Within LDA, cubic SbBi$_{3}$ [Im$\bar{3}$m] is found to have a calculated band gap of 0.00 eV.

monoclinic Sc$_{3}$SbO$_{3}$ [C2/m] was studied in HISS, where its calculated band gap equals 0.00 eV.